Calculated properties

## Sb₃Te₂ in R3̄m
r2SCAN results
v_F (rms): 7.58 10⁵ m/s
ω_p,a: 5.35 eV
ω_p,b: 5.35 eV
ω_p,c: 4.83 eV

## Cu₃AlTe₄ (copper aluminum telluride) in Pmn2₁
r2SCAN results
v_F (rms): 3.81 10⁵ m/s
ω_p,a: 3.02 eV
ω_p,b: 2.68 eV
ω_p,c: 3.08 eV

## Zr₂CN in R3̄m
r2SCAN results
v_F (rms): 8.97 10⁵ m/s
ω_p,a: 6.52 eV
ω_p,b: 6.52 eV
ω_p,c: 6.36 eV

## TlIn₂S₄ (thallium indium sulfide) in Fd3̄m
r2SCAN results
v_F (rms): 4.64 10⁵ m/s
ω_p,a: 2.54 eV
ω_p,b: 2.54 eV
ω_p,c: 2.54 eV

## Ir₄Si₃As in Pm
r2SCAN results
v_F (rms): 5.62 10⁵ m/s
ω_p,a: 2.21 eV
ω_p,b: 5.53 eV
ω_p,c: 2.88 eV

## TaReMnB₂ (tantalum rhenium manganese boride) in P4/mbm
r2SCAN results
v_F (rms): 2.92 10⁵ m/s
ω_p,a: 2.83 eV
ω_p,b: 2.83 eV
ω_p,c: 1.72 eV